Calculated properties

SevenNet-0 (machine-learned potential) run on monoclinic TiSiN2O (space group Cc, monoclinic), +0.5% [001] uniaxial strain finished: lowest optical phonon at the zone centre (negative if imaginary) = 126.1 cm⁻¹
PET-OMat-S (machine-learned potential) run on trigonal CoMnTl2Br6 (space group P-3m1, trigonal) finished: lowest optical phonon at the zone centre (negative if imaginary) = -29.86 cm⁻¹